crystal	space group	case	functional	remark	result
Si-Si bond of Si(OH)<sub>2</sub>-Si on an edge of an H-terminated ten-atom silicon cluster (a (100) surface model), oxidized by H<sub>2</sub>O<sub>2</sub> in the presence of HCl in water	-	3 additional explicit water molecules, 1 M preassociated etchant, stepwise oxidation	PBE0-D3(BJ)/SMD//B3LYP-D4	this method missed its lab check	Gibbs energy of the reactant complex relative to the separated reactants (25 °C) 4.8 kJ/mol; Gibbs energy of the first transition state relative to the separated reactants (Si-O forms and H transfer, 25 °C) 62.6 kJ/mol; Gibbs energy of the first intermediate relative to the separated reactants (adduct, 25 °C) 52.9 kJ/mol; Gibbs energy of the second intermediate relative to the separated reactants (adduct, 25 °C) 66.0 kJ/mol; Gibbs energy of the third transition state relative to the separated reactants (Si-O forms, Si-Si breaks, O-O breaks and H transfer, 25 °C) 82.0 kJ/mol; Gibbs energy of the product complex relative to the separated reactants (25 °C) -492.4 kJ/mol
VN	P-6m2	Os migration by the vacancy mechanism, on N's site, paired with a vacancy of N	DFT (r2SCAN)	-	Bader charge of Os (at the transition state) -0.89 e; magnetic moment of Os (at the transition state) 0.01 μB; relaxation volume (at the transition state) 18.3 Å³; shortest Os-N distance (at the transition state) 2.11 Å; shortest Os-V distance (at the transition state) 2.18 Å